r2SCAN run on the asymmetric 48.9° grain boundary (1 -4 0)/(-10 -2 7) (Σ51) in fcc Al (remark: not checked against measurements) finished: GBE = 0.68 J/m2